DFT results

## α-cristobalite SiO2(101) with 4.9 single silanols per nm², band of the Si-O stretch of OH bonded to Si (mixed with the bend of OH bonded to Si; motion of the slab's own bonds; the higher in wavenumber of 2 such; one mode per cell) at the reacting site before the step O-SiMe3* + SiH2(NEt2)2 → O-SiH2(NEt2)* + SiMe3(NEt2) (earlier: SiMe3(NMe2) binds at O-H and loses NMe2 as HNMe2), 1.6 nm² cell
rev-vdW-DF2 results
remark: such values missed their lab check in r2SCAN+rVV10
harmonic frequency: 928 cm⁻¹